With PBEsol, we obtain for Janus monolayer PbSnS2 of SnS type with Sn–S in the top sublayer and Pb–S in the bottom sublayer (relaxed from a polar start) (remark: not checked against measurements) an effective charge per metal atom averaged over the polar displacement of 4.8 e.